Q: What does PBEsol give for migration of the platinum interstitial in magnesium monoxide (path: the lowest for long-range travel, charge +2) (remark: not checked against measurements)?
A: The lowest eigenvalue of the saddle-point elastic dipole tensor relative to the orientation-averaged ground state (positive for lattice expansion) is -10.5 eV, the intermediate principal value of the saddle-point elastic dipole tensor relative to the orientation-averaged ground state (positive = expansive) is 2.2 eV and the highest principal value of the activation elastic dipole tensor (saddle point minus orientation-averaged ground state, positive for expansion) is 5.4 eV.

Task: estimate the r2SCAN result for La migration by the interstitial mechanism in CaF2 (space group Fm-3m) (path: the lowest for long-range travel, charge +3) (remark: not checked against measurements).
Answer: lowest eigenvalue of the saddle-point elastic dipole tensor relative to the orientation-averaged ground state (positive for lattice expansion) 5.3 eV, intermediate principal value of the saddle-point elastic dipole tensor relative to the orientation-averaged ground state (positive = expansive) 10.1 eV and highest principal value of the activation elastic dipole tensor (saddle point minus orientation-averaged ground state, positive for expansion) 11.3 eV

Task: estimate the HSE06 result for migration of the zinc interstitial in θ-aluminum(III) oxide (path: the lowest for long-range travel along one line, charge 0) (remark: a rival form or path lies close; not checked against measurements).
Answer: lowest eigenvalue of the saddle-point elastic dipole tensor relative to the orientation-averaged ground state (positive for lattice expansion) 0.9 eV, intermediate principal value of the saddle-point elastic dipole tensor relative to the orientation-averaged ground state (positive = expansive) 2.9 eV and highest principal value of the activation elastic dipole tensor (saddle point minus orientation-averaged ground state, positive for expansion) 12.7 eV

Task: estimate the r2SCAN result for migration of the germanium interstitial in cuprite red copper oxide (path: the lowest for long-range travel, charge +2) (remark: a rival form or path lies close; not checked against measurements).
Answer: lowest eigenvalue of the saddle-point elastic dipole tensor relative to the orientation-averaged ground state (positive for lattice expansion) -7.3 eV, intermediate principal value of the saddle-point elastic dipole tensor relative to the orientation-averaged ground state (positive = expansive) -7.1 eV and highest principal value of the activation elastic dipole tensor (saddle point minus orientation-averaged ground state, positive for expansion) -3.0 eV

Q: What does r2SCAN give for diffusion of zinc-site aluminum via zinc vacancies in zinc-blende ZnS (space group F4̄3m, no. 216) (path: the lowest for long-range travel, charge -1) (remark: not checked against measurements)?
A: The lowest eigenvalue of the saddle-point elastic dipole tensor relative to the orientation-averaged ground state (positive for lattice expansion) is -5.2 eV, the intermediate principal value of the saddle-point elastic dipole tensor relative to the orientation-averaged ground state (positive = expansive) is -3.2 eV and the highest principal value of the activation elastic dipole tensor (saddle point minus orientation-averaged ground state, positive for expansion) is 1.8 eV.

Task: estimate the PBEsol result for migration of the sulfur interstitial in monoclinic zirconium(IV) oxide (space group P2₁/c, no. 14) (path: the lowest for long-range travel within one plane, charge +2) (remark: a rival form or path lies close; not checked against measurements).
Answer: lowest eigenvalue of the saddle-point elastic dipole tensor relative to the orientation-averaged ground state (positive for lattice expansion) 2.9 eV, intermediate principal value of the saddle-point elastic dipole tensor relative to the orientation-averaged ground state (positive = expansive) 11.8 eV and highest principal value of the activation elastic dipole tensor (saddle point minus orientation-averaged ground state, positive for expansion) 21.9 eV

Task: estimate the PBEsol result for Pt migration by the interstitial mechanism in α-quartz GeO2 (space group P3121) (path: the lowest for long-range travel along one line, charge +2) (remark: a rival form or path lies close; not checked against measurements).
Answer: lowest eigenvalue of the saddle-point elastic dipole tensor relative to the orientation-averaged ground state (positive for lattice expansion) -1.1 eV, intermediate principal value of the saddle-point elastic dipole tensor relative to the orientation-averaged ground state (positive = expansive) 4.1 eV and highest principal value of the activation elastic dipole tensor (saddle point minus orientation-averaged ground state, positive for expansion) 4.4 eV

Q: What does HSE06 give for diffusion of nitrogen-site sulfur via nitrogen vacancies in zinc-blende boron nitride (path: the lowest for long-range travel, charge +2) (remark: the pair may not be bound; not checked against measurements)?
A: The lowest eigenvalue of the saddle-point elastic dipole tensor relative to the orientation-averaged ground state (positive for lattice expansion) is -11.8 eV, the intermediate principal value of the saddle-point elastic dipole tensor relative to the orientation-averaged ground state (positive = expansive) is 0.7 eV and the highest principal value of the activation elastic dipole tensor (saddle point minus orientation-averaged ground state, positive for expansion) is 36.1 eV.